Computed values

When Bi on Ru's site in amorphous Ru50Zr50 (mean over sites) is calculated with PBEsol on r²SCAN geometries (remark: the same calculation in r2SCAN missed its lab check; a learned potential made the glass; only 2 sites gave a value; sites were chosen for an easy hop of the host's atom), the vacancy-hop activation energy relative to Ru self-diffusion (migration barrier difference minus binding energy) is -0.65 eV.
We ran transition-state theory on RPBE with PBEsol's prefactor on a single Fe adatom at a close-packed step of Ta(110) (remark: the same calculation in r2SCAN+rVV10 missed its lab check on barriers) and found that its intralayer hop rate per path on the terrace, 25 °C is 89000 s⁻¹, its intralayer hop rate per path on the terrace, 100 °C is 2.8e+06 s⁻¹, its intralayer hop rate per path on the terrace, 250 °C is 1.4e+08 s⁻¹ and its intralayer hop rate per path on the terrace, 400 °C is 1.3e+09 s⁻¹.
When P63mc InN containing 2.0×10²¹ cm⁻³ of Se_N substitutional defects (6.25% of N sites) (periodic dopants in charge state q = 0, undoped lattice parameters from r2SCAN, w/o SOC) is calculated with LAK on r²SCAN geometries (remark: not checked against measurements), the εF − εc for the undoped host with a jellium background at matched electron concentration is 2.031 eV.
We ran r²SCAN on HSE06 geometries on the point defect Na_{Ga} in GaAs (charge -1, spin 1/2, about C3v symmetry, nucleus: As with 4 Ga at 2.45 to 2.46 Å, 3.59 Å from the atom with the most spin, mean of 3 alike) (remark: the isotropic part lacks core polarization; in a test radical the isotropic part was over 25% off the all-electron value) and found that its ⁷⁵As isotropic hyperfine coupling constant a_iso is 34.4 MHz and its ⁷⁵As anisotropic hyperfine constant b (A∥ = a + 2b) is 18.9 MHz.